8-formula-unit BaTiO3 perovskite supercell with 3 Y substituted for Ba and 3 Al for Ti, one quasi-random realization, no residual stress
functional: GGA-PBEsol
remark: not checked against measurements
energy of formation from the perovskites, 0.625 BaTiO3 + 0.375 YAlO3: 383.3 meV per formula unit